Calculated properties

Compound  Space group  Method  Remark  Result
tetragonal Hg4MnTe5  I-4  r²SCAN+rVV10 shifted to the HSE06 gap  -  calculated onset above band gap 0.03 eV; onset of direct absorption at 10 per μm 1.84 eV; direct absorption at 589 nm 19 per μm; efficiency of an ideal solar cell 0.5 μm thick by direct absorption 22.4 %
monoclinic Na2SmTbSe4  P2/m  r²SCAN+rVV10 shifted to the HSE06 gap  4f levels left out  calculated onset above band gap 0.85 eV; onset of direct absorption at 10 per μm 3.47 eV; direct absorption at 589 nm 0.00 per μm; efficiency of an ideal solar cell 0.5 μm thick by direct absorption 1.7 %
monoclinic LiIn2PaSe4  P2/m  r²SCAN+rVV10 shifted to the HSE06 gap  -  calculated onset above band gap 0.81 eV; onset of direct absorption at 10 per μm 2.31 eV; direct absorption at 589 nm 5.4 per μm; efficiency of an ideal solar cell 0.5 μm thick by direct absorption 13.4 %
monoclinic NdTbCl3  C2/m  r²SCAN+rVV10 shifted to the HSE06 gap  4f levels left out  calculated onset above band gap 0.10 eV; onset of direct absorption at 10 per μm 1.41 eV; direct absorption at 589 nm 37 per μm; efficiency of an ideal solar cell 0.5 μm thick by direct absorption 29.8 %
Ba6Co25S27  P-1  r²SCAN shifted to the HSE06 gap  -  calculated onset above band gap 0.05 eV; onset of direct absorption at 10 per μm 1.25 eV; direct absorption at 589 nm 41 per μm; efficiency of an ideal solar cell 0.5 μm thick by direct absorption 29.6 %
monoclinic C4H6PtS6  P21/c  r²SCAN+rVV10 shifted to the HSE06 gap  -  calculated onset above band gap 0.05 eV; onset of direct absorption at 10 per μm 2.86 eV; direct absorption at 589 nm 8.4 per μm; efficiency of an ideal solar cell 0.5 μm thick by direct absorption 23.1 %
orthorhombic CuP2Se  Pbca  r²SCAN+rVV10 shifted to the HSE06 gap  -  calculated onset above band gap 0.22 eV; onset of direct absorption at 10 per μm 2.05 eV; direct absorption at 589 nm 14 per μm; efficiency of an ideal solar cell 0.5 μm thick by direct absorption 25.8 %
triclinic PdClF2  P1  r²SCAN shifted to the HSE06 gap  -  calculated onset above band gap 0.13 eV; onset of direct absorption at 10 per μm 1.91 eV; direct absorption at 589 nm 54 per μm; efficiency of an ideal solar cell 0.5 μm thick by direct absorption 26.6 %
triclinic KHfH2Cl8  P-1  r²SCAN+rVV10 shifted to the HSE06 gap  -  calculated onset above band gap 0.06 eV; onset of direct absorption at 10 per μm 2.37 eV; direct absorption at 589 nm 4.9 per μm; efficiency of an ideal solar cell 0.5 μm thick by direct absorption 21.7 %
NbVO4  P21/c  r²SCAN+U shifted to the HSE06 gap  -  calculated onset above band gap 0.03 eV; onset of direct absorption at 10 per μm 2.76 eV; direct absorption at 589 nm 0.00 per μm; efficiency of an ideal solar cell 0.5 μm thick by direct absorption 9.8 %
BaPtP2O7  Pnma  r²SCAN shifted to the HSE06 gap  -  calculated onset above band gap 1.99 eV; onset of direct absorption at 10 per μm 4.60 eV; direct absorption at 589 nm 0.00 per μm; efficiency of an ideal solar cell 0.5 μm thick by direct absorption 0.4 %
monoclinic AgZr(BO3)2  C2/c  r²SCAN shifted to the HSE06 gap  -  calculated onset above band gap 0.07 eV; onset of direct absorption at 10 per μm 1.88 eV; efficiency of an ideal solar cell 0.5 μm thick by direct absorption 24.2 %